Compound & System & Method & Remark & Result \\
\hline
amorphous In-Ga oxide (In:Ga = 1:2) & O atom (bonded to 1 In and 2 Ga at 1.87 to 2.18 Å), defect-free, quenched sample 7 & LAK on r2SCAN geometries & such values missed their lab check; a learned potential made the glass & ¹⁷O C_Q 5.65 MHz \\
amorphous In-Ga oxide (In:Ga = 1:5) & O atom (bonded to 1 In and 2 Ga at 1.82 to 2.13 Å) (the 2nd highest in coupling of 3 such), defect-free, quenched sample 8 & LAK on r2SCAN geometries & such values missed their lab check; a learned potential made the glass & ¹⁷O C_Q 4.47 MHz \\
amorphous In-Ga-Zn-O (In:Ga:Zn = 1:4:1) & O atom (bonded to 2 In and 1 Zn; 3.62 Å from the defect) at interstitial H (charge +1; as a hydroxyl; nearest metals Ga at 2.3 Å, Zn at 2.3 Å, Ga at 2.4 Å, Ga at 2.5 Å and In at 2.8 Å) & DFT (r2SCAN) & such values missed their lab check; a learned potential made the glass & ¹⁷O C_Q 5.02 MHz; EFG asymmetry parameter η 0.52 \\
amorphous gallium-zinc oxide (1:1 Ga:Zn) & O atom (neighbours Ga at 1.84 Å (which has 4 O), Ga at 1.93 Å (5 O), Zn at 2.12 Å (3 O), Zn at 2.23 Å (4 O); 2.57 Å from the defect) at interstitial H (charge -1; as H on metal; nearest metals Zn at 1.7 Å, Zn at 1.7 Å, Zn at 2.8 Å, Zn at 3.1 Å and Ga at 3.2 Å) & LAK on r2SCAN geometries & such values missed their lab check; a learned potential made the glass; usually not the lowest form at this charge & ¹⁷O C_Q 3.71 MHz; EFG asymmetry parameter η 0.74 \\
amorphous indium-gallium oxide (2:1 In:Ga) & O atom (bonded to 3 In; to 3 In and 1 Ga without the defect; 3.16 Å from the defect) at an O vacancy holding one H (charge -1; as H on metal; the missing O was bonded to 1 In and 2 Ga; nearest metals Ga at 1.7 Å, Ga at 1.9 Å, In at 1.9 Å, In at 3.2 Å and In at 3.3 Å) & LAK on r2SCAN geometries & such values missed their lab check; a learned potential made the glass; it may ionize in a larger cell; metals trap two of the electrons, and in HSE06 such forms are almost never as stable as charge +1 & ¹⁷O C_Q 3.62 MHz \\
amorphous In-Ga-Zn-O (In:Ga:Zn = 10:1:1) & O atom (bonded to 3 In and 1 Zn; 3.10 Å from the defect) at an O vacancy with one H 2.7 Å away (charge -1; as H on metal; the missing O was bonded to 3 In; the metals nearest to the vacant site are Ga at 1.6 Å, In at 2.1 Å, In at 2.1 Å, In at 2.2 Å and In at 3.9 Å) & HSE06 on r2SCAN geometries & such values missed their lab check; a learned potential made the glass; it may ionize in a larger cell; metals trap two of the electrons, and in HSE06 such forms are almost never as stable as charge +1 & ¹⁷O C_Q 2.52 MHz \\
amorphous In-Ga-Zn oxide (In:Ga:Zn = 1:3:6) & O atom (of a hydroxyl; neighbours Zn at 2.03 Å (which has 5 O), Zn at 2.19 Å (4 O), In at 2.28 Å (6 O); H at 0.982 Å; 0.98 Å from the defect) at an O vacancy holding two H (charge +2; as one H on metal and a hydroxyl; the missing O was bonded to 2 Ga and 1 Zn; nearest metals Ga at 1.8 Å, Ga at 1.9 Å, Zn at 2.6 Å, Zn at 3.2 Å and Ga at 3.4 Å) & DFT (r2SCAN) & such values missed their lab check; a learned potential made the glass & ¹⁷O C_Q -5.03 MHz; EFG asymmetry parameter η 0.58 \\